r²SCAN run on cubic Laves phase YCo2 finished: highest lattice vibrational frequency = 248 1/cm